| Compound | Space group | Theory | Remark | Formation energy from the elements [eV atom⁻¹] |
|---|---|---|---|---|
| CrTe2 | Pa-3, No. 205 | LDA | doubtful: it includes the strain energy of another functional's geometry | -0.07 |
| NiPdSi | P-62m, No. 189 | PET-OMat-S (machine-learned potential) | - | -0.62 |